According to transition-state theory on r2SCAN+rVV10, the reaction [C4H10O3P]* + Mo(CO)6 → [C4H10O3P]Mo(CO)5* + CO at a full inhibitor layer of butylphosphonic acid (bound by BuPO3H2 + OH* → PC4H10O3* + H2O; 3.4 per nm²), less one molecule per cell, on amorphous SiO2 with 4.1 OH per nm² (1.45 nm² cell, gas at 10 Pa) (remark: not checked against measurements; one patch of a glass that a learned potential made; the separated products may be too high; the slab has a lower form; with estimated vibrations) has an E_A (Arrhenius) for volatile product desorption at 250 °C of 0.08 eV, a log10 of the pre-exponential factor for product desorption in s⁻¹ at 250 °C of 13.5 and a log10[k_des(product) (s⁻¹)] at 250 °C of 12.8. At the transition-state theory on rev-vdW-DF2//r2SCAN+rVV10 level, the reaction N-H* + SiH3Cl → N-SiH3* + HCl on a-Si₃N₄ with 4.3 NH₂/nm² and 4.3 NH/nm² (1.16 nm² periodic slab, gas held at 10 Pa) (remark: not checked against measurements; its edge-sharing tetrahedra may be unusually reactive; one patch of a glass that a learned potential made; the adsorbed by-product has given its proton to another atom; the slab has a lower form) shows an E_A (Arrhenius) for volatile product desorption at 250 °C of 0.92 eV and a log10[k_des(product) (s⁻¹)] at 250 °C of 7.5.